| Crystal | Space group | System | Theory | Remark | Result |
|---|---|---|---|---|---|
| RuO2 | P42/mnm | +3% shear strain between [110] and [001] | TASK | - | density of states within about 0.2 eV of the Fermi level 0.516 states/eV per atom |
| Ba2 Pd1 Ru1 Zn1 | Imm2 | in the Ca₂RuPdZn lattice | r²SCAN | - | density of states within about 0.2 eV of the Fermi level 0.308 states/eV per atom |
| Mo2 Se6 Ti1 | P3m1 | shear strain of +3.6% between the [11̄00] and [112̄0] directions | v2-sregTM | doubtful: the average over energy may be far from the value at the Fermi level itself, and can even change the other way | density of states within about 0.2 eV of the Fermi level 0.158 states/eV per atom |
| Ba2 Se4 Tc1 | I4/mmm | under biaxial strain of +2.4% in the (100) plane | vdW-DF3-opt2 | - | density of states within about 0.2 eV of the Fermi level 0.624 states/eV per atom |
| C2 P1 Se1 Ti4 | P6̄m2 | - | r²SCAN | - | density of states within about 0.2 eV of the Fermi level 0.395 states/eV per atom; shear modulus (Hill average) 134.9 GPa; Young's modulus (Hill average) 325.1 GPa; elastic constant C11 332.2 GPa; elastic constant C12 93.27 GPa; elastic constant C13 109.7 GPa |
| Al7 Ti3 | C2/m | - | optB88-vdW | - | density of states within about 0.2 eV of the Fermi level 0.475 states/eV per atom |
| HfSi2C3 | P3m1 | - | rev-vdW-DF2 | - | density of states within about 0.2 eV of the Fermi level 0.431 states/eV per atom |
| Ni3 Sb1 | P6₃/mmc | under an applied pressure of 5 GPa | MS1 | - | density of states within about 0.2 eV of the Fermi level 0.696 states/eV per atom |
| Mg2 Mo1 N4 Zr1 | P2/m | - | LAK | - | density of states within about 0.2 eV of the Fermi level 0.418 states/eV per atom |
| Au4 Mg3 | Immm | in the Au₄Ag₃ lattice | optB88-vdW | - | density of states within about 0.2 eV of the Fermi level 0.270 states/eV per atom |
| Cu4 Ge1 Hf3 Si1 | P6̄ | - | vdW-DF-C09 | - | density of states within about 0.2 eV of the Fermi level 0.324 states/eV per atom |
| rutile VO₂ | - | - | PBEsol+SOC | - | density of states within about 0.2 eV of the Fermi level 0.507 states/eV per atom; largest spin moment on one atom 1.016 μB; largest orbital moment on one atom, in size 0.022 μB |